Simulation summary

Ni_{Al} in MoSi2-type AlCr2 (11.1% Ni doping) was studied in HISS, where its density of states within about 0.4 eV of the Fermi energy equals 0.405 states/eV per atom. Within BEEF-vdW, the (110) face of CrPd4Au4 intermetallic [#139] (11.9 Å thick) (remark: not the ground state) is found to have a magnetic moment per atom of 0.42 Bohr magnetons per atom. AlIn7 [P-6m2] was studied in vdW-DF3-opt1 (remark: doubtful: it includes the strain energy of another functional's geometry), where its ΔEf equals 0.07 eV atom⁻¹. Within MVS, TiIr3O8 (titanium iridium oxide) [#148] is found to have a density of states within about 0.4 eV of the Fermi energy of 0.461 states/eV per atom. Cu7GaSi2 (copper gallium silicide) [#139] was studied in r²SCAN, where its V/N equals 13.1 Å^3/atom. HgISbTe(010) [#8] (6.4 Å thick) was studied in PBEsol, where its theoretical lowest direct band-gap energy E_dir equals 1.016 eV. V_{In}× (site 2 of 4) in As5In7Sb2 [#71] (28 atoms per supercell, pure elements as reference) was studied in PBEsol, where its defect formation enthalpy ΔHf equals 1.76 eV. HgSSeZn(11-20) [#160] (8.1 Å thick) was studied in r²SCAN, where its ionisation energy equals 5.91 eV.